Formula; Space group; Case; Functional; Remark; Highest-frequency Γ mode without LO–TO splitting [cm⁻¹]
NaZnAsO4; I-4; -1% uniaxial strain along [100]; r²SCAN; without LO-TO splitting; 840